First-principles data

* AsCa₆Cl₆P in P4/mmm: PET-OMAD-S (machine-learned potential) average volume per atom 25.8 A^3/atom
* Ti3Co3GeSi2 in P-62m, +1.6% biaxial strain in the (0001) plane, other dimensions held: PW91 density of electronic states g(E) within roughly 0.2 eV on either side of the Fermi level 0.839 states/eV per atom